Crystal; System; Functional; Remark; E_des of the etch product [eV]
CoF2(110) slab; reaction Co(acac)2* → Co vacancy + Co(acac)2(g) at a top Co atom (originally bonded to 5 F), in-plane supercell area: 1.25 nm2; HSE06-D3(BJ)//r2SCAN+rVV10; "not checked against measurements; another spin state is close in energy; crowded by its periodic images"; 2.61
CuBr(110) slab; reaction Cu(CO)2* + Br* → Cu vacancy + CuBr(CO)2(g) at a top Cu atom (originally bonded to 3 Br), in-plane supercell area: 1.78 nm2; RPBE//r2SCAN+rVV10; "not checked against measurements; a state may be metastable; the whole slab distorted, so it may not be the real surface"; 0.42
sixfold-coordinated site on the α-AlF3 (01-12) surface; reaction Al(Me2amd)* + 2 F* → Al vacancy + AlF2(Me2amd)(g) (Me2amd = N,N'-dimethylacetamidinate) at a top Al atom (originally bonded to 6 F), in-plane supercell area: 1.92 nm2; r2SCAN+rVV10; not checked against measurements; 6.30
anatase TiO2(101) after fluorination to 10.3 F nm⁻²; reaction Ti(NH3)2* + 4 F* → Ti vacancy + TiF4(NH3)2(g) at a top Ti atom (originally bonded to 4 O and 2 F), in-plane supercell area: 1.16 nm2; rev-vdW-DF2//r2SCAN+rVV10; "not checked against measurements; a state may be metastable"; 2.90
amorphous ZrF4; reaction Zr(NH3)2* + 4 F* → Zr vacancy + ZrF4(NH3)2(g) at a top Zr atom (originally bonded to 6 F), 1.39 nm² cell; r2SCAN+rVV10; "not checked against measurements; one site of one small amorphous model"; 3.95
CuCl2(001); reaction Cu(CF3COO)* + Cl* → Cu vacancy + CuCl(CF3COO)(g) at a top Cu atom (originally bonded to 4 Cl), 1.67 nm² cell; RPBE//r2SCAN+rVV10; "not checked against measurements; a lower magnetic state may exist; its electronic state is in doubt"; 0.38
ScF3(100) at its fivefold site; reaction Sc(CH3COO)3* → Sc vacancy + Sc(CH3COO)3(g) at a top Sc atom (originally bonded to 5 F), in-plane supercell area: 1.62 nm2; rev-vdW-DF2//r2SCAN+rVV10; "not checked against measurements; a state may be metastable; includes a rearrangement of the surface; the vacancy's form may be peculiar to r2SCAN+rVV10"; 5.09
CoCl2(10-14); reaction Co(NMe2)2* → Co vacancy + Co(NMe2)2(g) at a top Co atom (originally bonded to 5 Cl), 1.49 nm² cell; HSE06-D3(BJ)//r2SCAN+rVV10; not checked against measurements; 3.67